According to HSE, the (110) surface of CrIr2Zn (P4/mmm) (3.8 Å film) has a calculated energy gap of 0.00 eV. According to GGA-PBEsol, the (010) surface of Hf2Se3 (P21/m) (11.0 Å film) (remark: doubtful) has a mean density of states in a window of roughly ±0.2 eV centred on E_F of 0.431 states/eV per atom. At the PET-OMat-S (machine-learned potential) level, a Rh dopant on a Ta site (Rh_Ta) in alpha-Ta2C (on 1 of 18 sublattice sites) shows a substitution energy of 1.35 eV. At the PET-OMat-S (machine-learned potential) level, ZnSb2 (P21/c) shows an E_form of -0.02 eV/atom. According to BEEF-vdW, BaCu2Al (R-3m) has a mean density of states in a window of roughly ±0.2 eV centred on E_F of 0.527 states/eV per atom and a mean Fermi velocity ⟨v_F⟩ of 5.693 10⁵ m/s. At the r2SCAN+SOC level, the (110) surface of Nb3Ru4Al (P4/mmm) (6.5 Å film) shows a mean density of states in a window of roughly ±0.2 eV centred on E_F of 0.640 states/eV per atom. At the HSE level, Ga4Al2P3Sb3 (Pm, monoclinic) shows a calculated width of the largest electronic gap close to E_F of 0.448 eV and a calculated HOMO-LUMO gap of 0.448 eV. According to r²SCAN, a (001)-oriented NiAu2Sn4 surface (C2/m, monoclinic) (5.8 Å thick) has a surface energy per unit area of 0.75 J m⁻².